crystal & system & method & remark & result \\
\hline
O vacancy near the SiO2 interface on the polar faces of 4H-SiC (model 3) & 0.6 Å into the amorphous SiO2 from interface 1, the Si face, (0001), of 4H-SiC against SiO2, total charge 0, reaction: Si-Si + H2 → Si-H + H-Si & r2SCAN & one path at one site in one model; not checked against measurements & forward activation energy 2.63 eV; reverse barrier 1.29 eV; reaction energy, ΔE 1.34 eV \\
Ga dangling bond with two As and one O back-bond near the Al2O3/cation-terminated In0.5Ga0.5As(001) interface & 0.5 Å into the In0.5Ga0.5As from interface 2, the lower cation-terminated (001) face of In0.5Ga0.5As against Al2O3, total charge -1, reaction: Ga-H + H in a bond of the channel → bare Ga + H2 & r2SCAN & one path at one site in one model; the bonds that change differ from those named; not checked against measurements & forward activation energy 0.70 eV; reverse barrier 0.59 eV; reaction energy, ΔE 0.10 eV \\
ordinary Hf-O bond near the o-phase Hf0.5Zr0.5O2(100)/a-Al2O3 interface & 0.0 Å into the amorphous Al2O3 from interface 1, total charge 0, reaction: among the atoms of Hf-O + H2, a step that breaks Hf-O and H-H and forms Zr-H, Al-H and O-H & RPBE & one path at one site in one model; a more direct path may be much lower; more than one step, with one saddle converged; not checked against measurements & forward activation energy 1.99 eV; reverse barrier 1.24 eV \\
near-interface Ge dangling bond with two Si and one Ge back-bonds at SiO2 on strain-relaxed Si0.5Ge0.5(001) & 0.5 Å into the Si0.5Ge0.5 from interface 2, total charge 0, reaction: Ge-H + H′2 → Ge-H′ + HH′ & HISS & one path at one site in one model; the same calculation in HSE06 missed its lab check & forward activation energy 2.51 eV; reverse barrier 2.52 eV; reaction energy, ΔE 0.00 eV \\
ordinary Ga–O bond near the interface between the Al2O3 film and the GaN(0001) surface & 0.1 Å into the amorphous Al2O3 from interface 1, the Ga face, (0001), of GaN against Al2O3, total charge 0, reaction: among the atoms of Ga-O + HF, a step that breaks Ga-O, Al-F, O-H and Al-F and forms Ga-F, O-H, O-Al and O-Al & HISS & one path at one site in one model; a more direct path may be much lower; not checked against measurements & forward activation energy 2.14 eV; reverse barrier 0.86 eV \\
unsaturated bond on a Ge atom bonded to three other Ge atoms, close to the interface of GeO2 on Ge(001) & 0.9 Å into the Ge from interface 1, total charge 0, reaction: Ge-H → bare Ge + H on a nearby anion & RPBE & one path at one site in one model; not checked against measurements & forward activation energy 0.37 eV; reverse barrier 0.17 eV; reaction energy, ΔE 0.20 eV \\
•O≡Hf3 center near the interface of a-HfO2 with single-layer MoS2 & 1.8 Å into the amorphous HfO2 from interface 1, total charge 0, reaction: O-H → bare O + H on a nearby anion & HSE06+D3(BJ) & one path at one site in one model; not checked against measurements & forward activation energy 0.68 eV; reverse barrier 1.10 eV; reaction energy, ΔE -0.42 eV \\
•Ga≡N3 defect near the Al2O3/Al0.25Ga0.75N(0001) interface & 0.9 Å into the Al0.25Ga0.75N from interface 1, the Ga face, (0001), of Al0.25Ga0.75N against Al2O3, total charge 0, reaction: Ga-H + NH3 → Ga-NH2 + H2 & HSE06 & one path at one site in one model; an end point may not be fully relaxed; the path dips below its start; not checked against measurements & forward activation energy 0.71 eV; reaction energy, ΔE 0.07 eV \\
an O vacancy near the interface of HfSiO4 on Si(001) & 0.4 Å into the amorphous HfSiO4 from interface 1, the upper (001) face of Si against HfSiO4, total charge +2, reaction: H in the O vacancy + H on a nearby anion → the vacancy + H2 & HISS & one path at one site in one model; the reactants have a lower arrangement; not checked against measurements & forward activation energy 1.08 eV; reaction energy, ΔE 0.39 eV \\
unsaturated bond on a Si atom bonded to three other Si atoms, close to the interface of Al2O3 on Si(001) & 0.5 Å into the Si from interface 2, the lower (001) face of Si against Al2O3, total charge 0, reaction: among the atoms of Si-Cl + H2O, a step that breaks Si-Cl, Al-O and O-H and forms Si-O, Al-Cl and O-H & r2SCAN+rVV10 & one path at one site in one model; a more direct path may be much lower; not checked against measurements & forward activation energy 0.46 eV \\
unsaturated bond on a Si atom bonded to three other Si atoms, close to the interface of SiO2 on Si(001) & 0.7 Å into the Si from interface 2, total charge 0, reaction: Si-H → bare Si + H in a nearby bond & HSE06 & one path at one site in one model; this method missed its lab check & forward activation energy 2.33 eV \\
an O vacancy near the interface of SiO2 on the polar faces of GaN & 1.1 Å into the amorphous SiO2 from interface 2, the N face, (000-1), of GaN against SiO2, total charge 0, reaction: Si-Si + a free H atom → Si• + H-Si, or a bridge of H & HSE06 & one path at one site in one model; not checked against measurements & forward activation energy 0.67 eV; reverse barrier 1.74 eV; reaction energy, ΔE -1.06 eV \\
Si dangling bond back-bonded to two O and one Ge near the SiO2/Ge(001) interface & 1.1 Å into the amorphous SiO2 from interface 2, total charge 0, reaction: Si• + H2 → Si-H + H & HSE06 & one path at one site in one model; the dangling bond's spin starts on another atom; the bonds that change differ from those named; the released atom ends up bonded, not free; this method missed its lab check & forward activation energy 1.61 eV; reverse barrier 1.42 eV; reaction energy, ΔE 0.19 eV \\
near-interface Ge dangling bond with two Si and one Ge back-bonds at SiO2 on strain-relaxed Si0.25Ge0.75(001) & 0.9 Å into the Si0.25Ge0.75 from interface 1, total charge 0, reaction: Ge-H + H2O → Ge-OH + H2 & HISS & one path at one site in one model; the reactants have a lower arrangement; not checked against measurements & forward activation energy 2.12 eV \\
threefold-coordinated Ga atom with one dangling bond and three N neighbours, near the interface between SiO2 and the polar faces of Al0.25Ga0.75N & 0.6 Å into the Al0.25Ga0.75N from interface 1, the metal face, (0001), of Al0.25Ga0.75N against SiO2, total charge 0, reaction: Ga• + H2O → Ga-OH + H & r2SCAN+rVV10 & one path at one site in one model; the released atom ends up bonded, not free; more than one step, with one saddle converged; not checked against measurements & forward activation energy 1.60 eV \\
O vacancy near the interface of SiO2 on Si0.75Ge0.25(001) strained to Si & 5.7 Å into the amorphous SiO2 from interface 1, total charge 0, reaction: Si-Si + a free H atom → Si• + H-Si, or a bridge of H & HSE06 & one path at one site in one model; may include a change elsewhere in the stack; not checked against measurements & forward activation energy 0.04 eV; reverse barrier 1.78 eV; reaction energy, ΔE -1.74 eV \\
a regular Si-O bond near the interface of monoclinic HfO2(001) on amorphous SiO2 & 0.6 Å into the amorphous SiO2 from interface 1, total charge 0, reaction: Si-O + a free H atom → Si• + H-O & RPBE & one path at one site in one model; the bonds that change differ from those named; not checked against measurements & forward activation energy 0.68 eV; reverse barrier 0.84 eV; reaction energy, ΔE -0.15 eV \\